Computed values

PBEsol predicts that Si2GeC in P-4m2 (remark: doubtful: the cell and its end members may not have kept one structure) has a mixing enthalpy with respect to F-43m SiC and F-43m SiGe of 410.4 meV atom⁻¹.